Simulation summary

DFT-LDA run on cesium hexafluoroarsenate (R-3, No. 148), lattice parameters set to CsSbF6 values finished: mean electron mass = 0.85 m_e
vdW-DF-cx run on HfSi2O6 (C222, No. 21) finished: mean electron mass = 0.56 m_e
rev-vdW-DF2 run on PbGeO2 (P4/nmm) finished: mean electron mass = 0.37 m_e
r2SCAN meta-GGA run on sodium silver niobium oxide (NaAgNb2O6) (R3, No. 146) (remark: doubtful: the result may have an error that comes from the set-up or the analysis) finished: mean electron mass = 1.07 m_e
GLLB-SC run on WMoS2Se2 (P3m1), -3.6% biaxial strain in the (0001) plane finished: mean electron mass = 0.64 m_e
GLLB-SC run on SnO2 (P42/nmc) finished: mean electron mass = 0.22 m_e; vs lab value: SnO2 (P42/mnm): electron mass 0.3 m_e (density-of-states)
DFT (PBEsol) run on Na2MgSe2 (Ibam), -1.2% uniaxial strain along [001] finished: mean electron mass = 0.21 m_e
DFT (PBE) run on tantalum niobium oxide (Ta3NbO10) (Pm, No. 6), +1.5% [100]/[001] shear strain (remark: doubtful: the differences between the cells may be largely numerical noise or rounding) finished: mean electron mass = 0.65 m_e
DFT (PBE) run on silver copper oxide (AgCu7O4) (P2/m, No. 10) finished: mean electron mass = 1.67 m_e
mBJ run on GaBe2N2Cl (P-6m2, No. 187) finished: mean electron mass = 0.79 m_e
DFT-LDA run on gallium scandium oxide (GaScO3) (Cm, No. 8) finished: mean electron mass = 0.41 m_e
DFT (PBEsol) run on lithium bismuthate (R-3c, No. 167) finished: mean electron mass = 0.54 m_e
DFT (PBEsol) run on HfSiC2 (R3m, No. 160), +0.5% axial strain in the [1-100] direction (remark: doubtful) finished: mean electron mass = 0.46 m_e
mBJ run on cadmium metastannate (C2/m, No. 12) finished: mean electron mass = 0.29 m_e
DFT (PBEsol) run on β-silicon nitride, +1.5% [11-20]/[1-100] shear strain finished: mean electron mass = 0.50 m_e; vs lab value: Si3N4 (amorphous): electron mass 0.5 m_e (film, approximate value)
rSCAN run on Hf2N2O (C2/c) finished: mean electron mass = 0.78 m_e
DFT (PBEsol) run on gallium aluminum selenide (GaAlSe3) (Cm, No. 8) finished: mean electron mass = 0.18 m_e
DFT (PBEsol) run on rubidium palladium nickel sulfide (Rb4Pd3Ni3S8) (C2, No. 5), (001)-plane biaxial strain: +1% (remark: doubtful) finished: mean electron mass = 1.08 m_e
DFT (PBEsol) run on scandium aluminum phosphide (ScAlP2) (P3m1, No. 156) finished: mean electron mass = 0.74 m_e
DFT-LDA run on SiH (P-3m1), -3% biaxial strain in the (0001) plane finished: mean electron mass = 0.29 m_e
GFN1-xTB (tight binding) run on 4H-silicon, +3% (11-20) biaxial strain, out-of-plane dimension fixed finished: mean electron mass = 0.39 m_e; vs lab value: unstrained Si (phase not stated): electron mass 0.19 m_e (light electrons (smaller of two masses))
mBJ run on GeZr2TiO8 (Pmm2, No. 25), lattice parameters set to HfZr2TiO8 values finished: mean electron mass = 0.82 m_e
DFT (PBEsol) run on indium gallium oxide (InGaO3) (R32, No. 155) finished: mean electron mass = 0.16 m_e
DFT (PBEsol) run on PdNaPSe4 (I4/mcm, No. 140) finished: mean electron mass = 0.40 m_e
DFT (PBEsol) run on BiHfSrKO6 (F-43m, No. 216) (remark: doubtful) finished: mean electron mass = 0.37 m_e
PW91 run on Ca2Mg2OF6 (Pmmn) finished: mean electron mass = 0.52 m_e
DFT (PBEsol) run on indium aluminum gallium nitride (In2AlGaN4) (Cm, No. 8) finished: mean electron mass = 0.11 m_e
DFT (PBE) run on magnesium zinc oxide (MgZn3O4) (Pm, No. 6), +1.5% [100]/[001] shear strain finished: mean electron mass = 0.21 m_e
RPBE run on TaNbN2 (Imm2) finished: mean electron mass = 0.46 m_e
r2SCAN meta-GGA run on copper niobium oxide (CuNbO3) (R-3, No. 148) finished: mean electron mass = 2.50 m_e
GLLB-SC run on calcium cadmium fluoride (CaCdF4) (R-3m, No. 166), (10-10)-plane biaxial strain: +2.25% finished: mean electron mass = 0.70 m_e
DFT (PBEsol) run on strontium magnesium oxide (SrMgO2) (Pnma, No. 62) finished: mean electron mass = 0.36 m_e